1. bare Cu(111), surface Cu atom (bonded to 9 Cu, and to In of the adsorbate; 0.1 Å below the adsorbate-free surface's top heavy atom; one of 3 alike) beside intact adsorbed InCl3, coverage 1.14 per nm²: PBEsol ΔSCF on r2SCAN+rVV10 geometries (remark: its lab check passed, but had no case like this; at best metastable, as a reacted form is lower) BE(Cu 2p3/2) relative to the Fermi edge with single-line experimental calibration 932.82 eV, Cu 2p3/2 binding energy shift relative to the substrate peak 0.01 eV